DFT results

Within rVV10, a 2D form of Bi2In3SbTe9 [Cm, #8] (layer number N = 1) is found to have an enthalpy of formation of -0.12 eV per atom.

Within HSE06, a vanadium substitutional on Y in ThSi2-type yttrium disilicide (1 out of 10) (remark: doubtful) is found to have a ΔE_sub of 2.52 eV.